DFT results

Crystal	Case	Method	Remark	Result
FeNi3(110) (Pm-3m)/Cu2SiS3(010) (Cc) stack	-	r2SCAN+rVV10	this method failed a lab check: work of separation	W_sep 2.50 J m-2
Ti5Si4(101) (P4_12_12)/Cu(111) (Fm-3m) stack	-	r2SCAN+rVV10	-	W_sep 3.10 J m-2; shortest nearest-neighbour distance across the interface 2.21 Å; contact potential -0.47 eV
I-42d CuAlSe2(110) on F-43m AlAs(110)	-	r2SCAN+rVV10 with HSE06 band edges	-	valence-band edge of the film above that of the substrate -0.22 eV
Ba2TiO4(001) (P2_1/c)/Ba2NF(10-14) (R-3m) stack	-	r2SCAN+rVV10	-	W_sep 0.66 J m-2; shortest nearest-neighbour distance across the interface 2.66 Å; interface dipole -0.28 eV
crystalline IrPt in contact with a-ZrO2	-	r2SCAN with HSE06 band edges	a learned potential made the glass; doubtful	p-SBH 2.863 eV
substitutional B on the Ga site at the InAs/GaSb(001) interface	1.33×10¹⁴/cm²	DFT (r2SCAN)	-	energy difference ΔE (Ga site in the bulk-like region of GaSb minus main interfacial site) 0.00 eV; relative energy when substituting for Ga in the 8th GaSb atomic layer (main interface site = 0) 0.00 eV; E(Ga site, 4th atomic layer of GaSb) − E(main interface site) 0.00 eV; energy at the Ga site in the second atomic layer of GaSb relative to the main interface site 0.02 eV
TiN(001) on B-ended Mo2B(001) (CuAl2 structure)	-	r2SCAN+rVV10	-	W_sep 2.25 J m-2; min(W_sep, 2γ_metal) 2.25 J m-2; contact angle θ 75 degrees; separation between the metal and substrate slabs 1.36 Å
Ag2SeO4(011) (Fddd) with a C(110) (Fd-3m) overlayer	-	r2SCAN+rVV10 with HSE06 band edges	-	valence-band edge of the film above that of the substrate 0.35 eV; conduction-band edge of the film above that of the substrate 3.62 eV